First-principles data

1. monoclinic HfO2 [P21/c], Ba on Hf's site next to interstitial F, charge 0, spin 1/2, about C1 symmetry, nucleus: Hf with 7 O at 2.05 to 2.19 Å, 2.08 Å from the atom with the most spin: r2SCAN on HSE06 geometries (remark: a lower, rearranged state exists) net spin on the atom (in its Voronoi cell) -0.018 electrons
2. 3C-SiC, Mg incorporated on the Si sublattice (MgSi), 3C polytype, charge -1, spin 1/2, about C3v symmetry, nucleus: Si with 4 C at 1.88 to 1.89 Å, 4.59 Å from the atom with the most spin, mean of 3 alike: HSE net spin on the atom (in its Voronoi cell) 0.006 electrons, net p spin on the atom (in its PAW sphere) 0.003 electrons, net d spin on the atom (in its PAW sphere) 0.001 electrons
3. monoclinic ZrO2 [P21/c], Sc on Zr's site next to Ta on Zr's site, charge +1, spin 1/2, about C1 symmetry, nucleus: Sc with 7 O at 2.06 to 2.27 Å, part of the defect, 2.14 Å from the atom with the most spin: PBEsol on HSE06 geometries net spin on the atom (in its Voronoi cell) -0.011 electrons